Formula; Space group; System; Functional; Cell volume per atom [Å^3/atom]
ordered LaRuSi0.75Ge0.25; I4mm; at 1.5 GPa; HSE06; 21.2